compound, space group, system, theory, remark, result, experimental value
antifluorite K2S, -, at 4 GPa, PBEsol on HSE06 bands + SOC, -, directionally averaged electron mobility at 300 K 74.19 cm²/(V s), -
tetragonal PtS, -, -0.75% [001] uniaxial strain, PBEsol on HSE06 bands + SOC, -, "directionally averaged electron mobility at 300 K 368.8 cm²/(V s); electron mobility parallel to the applied stress at 300 K 597.6 cm²/(V s); mean transverse electron mobility (⊥ to the loading axis, 300 K) 254.4 cm²/(V s)", -
GaAlP2, P3m1, -, PBEsol on HSE06 bands + SOC, -, "directionally averaged electron mobility at 300 K 406.0 cm²/(V s); in-plane (basal) electron mobility at 300 K 395.0 cm²/(V s); electron mobility along the c axis at 300 K 428.0 cm²/(V s); average electron mobility in the strained plane at 300 K 395.0 cm²/(V s); out-of-plane electron mobility at 300 K under in-plane strain 428.0 cm²/(V s); 300 K hole mobility μ_p, avg. over crystal directions 166.9 cm²/(V s)", -
GaBP2, "R3m, #160", +1.8% [0001]/[1-100] shear strain, PBEsol on HSE06 bands + SOC, -, "directionally averaged electron mobility at 300 K 611.2 cm²/(V s); 300 K hole mobility μ_p, avg. over crystal directions 523.0 cm²/(V s)", -
AlGaSc2N4, "R3m, #160", -, PBEsol on HSE06 bands + SOC, -, "directionally averaged electron mobility at 300 K 279.9 cm²/(V s); in-plane (basal) electron mobility at 300 K 304.9 cm²/(V s); electron mobility along the c axis at 300 K 230.0 cm²/(V s); 300 K hole mobility μ_p, avg. over crystal directions 154.8 cm²/(V s); 300 K ab-plane hole mobility μ_h 61.72 cm²/(V s); hole mobility parallel to c at T = 300 K 341.0 cm²/(V s)", -
rock-salt MgS, "Fm-3m, #225", -, PBEsol on HSE06 bands + SOC, -, directionally averaged electron mobility at 300 K 139.8 cm²/(V s), -
alpha-MgH2, -, -, PBEsol on HSE06 bands + SOC, -, "directionally averaged electron mobility at 300 K 171.2 cm²/(V s); in-plane (basal) electron mobility at 300 K 162.8 cm²/(V s); electron mobility along the c axis at 300 K 188.0 cm²/(V s); electron mobility parallel to the applied stress at 300 K 162.8 cm²/(V s); mean transverse electron mobility (⊥ to the loading axis, 300 K) 175.4 cm²/(V s)", -
ZnGeN2, "R-3m, #166", +2.4% biaxial strain parallel to (0001), PBEsol on HSE06 bands + SOC, doubtful, "directionally averaged electron mobility at 300 K 152.7 cm²/(V s); average electron mobility in the strained plane at 300 K 167.9 cm²/(V s); out-of-plane electron mobility at 300 K under in-plane strain 122.3 cm²/(V s); 300 K hole mobility μ_p, avg. over crystal directions 55.54 cm²/(V s); average hole mobility in the strained plane at 300 K 46.42 cm²/(V s); out-of-plane hole mobility at 300 K (normal to the strain plane) 73.77 cm²/(V s)", "ZnGeN2 (phase not stated): electron mobility 17 cm²/(V s) (298 K, Hall mobility, highest among MOCVD films on sapphire, unintentional n-type 2e18-2e19 cm-3)"
AlBAs2, R3m, -0.75% biaxial strain in the (0001) plane, PBEsol on HSE06 bands + SOC, -, "directionally averaged electron mobility at 300 K 391.6 cm²/(V s); average electron mobility in the strained plane at 300 K 342.4 cm²/(V s); out-of-plane electron mobility at 300 K under in-plane strain 490.0 cm²/(V s); 300 K hole mobility μ_p, avg. over crystal directions 655.5 cm²/(V s); average hole mobility in the strained plane at 300 K 888.6 cm²/(V s); out-of-plane hole mobility at 300 K (normal to the strain plane) 189.4 cm²/(V s)", -
ZnTe, F-43m, +1% biaxial strain in the (001) plane, PBEsol on HSE06 bands + SOC, -, "directionally averaged electron mobility at 300 K 1415 cm²/(V s); average electron mobility in the strained plane at 300 K 1412 cm²/(V s); out-of-plane electron mobility at 300 K under in-plane strain 1421 cm²/(V s); 300 K hole mobility μ_p, avg. over crystal directions 186.4 cm²/(V s); average hole mobility in the strained plane at 300 K 168.1 cm²/(V s); out-of-plane hole mobility at 300 K (normal to the strain plane) 223.2 cm²/(V s)", "ZnTe (F-43m): hole mobility 0.01 m²/(V s) (300 K, p-type); unstrained ZnTe (zincblende, F-43m): electron mobility 340 cm²/(V s) (300 K)"
cubic Li2S, -, +3% biaxial strain parallel to (110), PBEsol on HSE06 bands + SOC, -, directionally averaged electron mobility at 300 K 106.4 cm²/(V s); average electron mobility in the strained plane at 300 K 108.2 cm²/(V s); out-of-plane electron mobility at 300 K under in-plane strain 102.8 cm²/(V s), -
2H-SnS2, -, -, PBEsol on HSE06 bands + SOC, -, "directionally averaged electron mobility at 300 K 75.10 cm²/(V s); in-plane (basal) electron mobility at 300 K 79.97 cm²/(V s); electron mobility along the c axis at 300 K 65.36 cm²/(V s); average electron mobility in the strained plane at 300 K 79.97 cm²/(V s); out-of-plane electron mobility at 300 K under in-plane strain 65.36 cm²/(V s); 300 K hole mobility μ_p, avg. over crystal directions 15.82 cm²/(V s)", "electron mobility 46 cm²/(V s) (single crystal, 298 K, n-type, vapor transport, annealed 500 C in sulfur)"
B3 BeS, -, -, PBEsol on HSE06 bands + SOC, -, "directionally averaged electron mobility at 300 K 564.3 cm²/(V s); 300 K hole mobility μ_p, avg. over crystal directions 152.6 cm²/(V s)", -
Mg2Si, "Fm-3m, #225", -3% [001] uniaxial strain, PBEsol on HSE06 bands + SOC, -, "directionally averaged electron mobility at 300 K 588.6 cm²/(V s); electron mobility parallel to the applied stress at 300 K 375.2 cm²/(V s); mean transverse electron mobility (⊥ to the loading axis, 300 K) 695.3 cm²/(V s); 300 K hole mobility μ_p, avg. over crystal directions 253.3 cm²/(V s); hole mobility along the stress direction at 300 K 291.6 cm²/(V s); mean hole mobility transverse to the applied stress at 300 K 234.2 cm²/(V s)", "Mg2Si (Fm-3m): electron mobility 406 cm²/(V s) (single crystal, 8e+16 carriers per cm³, 298 K, Hall mobility, n-type); unstrained Mg2Si (antifluorite, Fm-3m): hole mobility 70 cm²/(V s) (298 K)"
antifluorite Li2Se, -, -, PBEsol on HSE06 bands + SOC, -, "directionally averaged electron mobility at 300 K 118.0 cm²/(V s); electron mobility parallel to the applied stress at 300 K 118.0 cm²/(V s); mean transverse electron mobility (⊥ to the loading axis, 300 K) 118.0 cm²/(V s); 300 K hole mobility μ_p, avg. over crystal directions 29.01 cm²/(V s); hole mobility along the stress direction at 300 K 29.01 cm²/(V s); mean hole mobility transverse to the applied stress at 300 K 29.01 cm²/(V s)", -
AlBNP, "P3m1, #156", +1% [11-20] uniaxial strain, PBEsol on HSE06 bands + SOC, -, "directionally averaged electron mobility at 300 K 336.4 cm²/(V s); electron mobility parallel to the applied stress at 300 K 272.6 cm²/(V s); mean transverse electron mobility (⊥ to the loading axis, 300 K) 368.3 cm²/(V s); 300 K hole mobility μ_p, avg. over crystal directions 235.9 cm²/(V s); hole mobility along the stress direction at 300 K 210.9 cm²/(V s); mean hole mobility transverse to the applied stress at 300 K 248.5 cm²/(V s)", -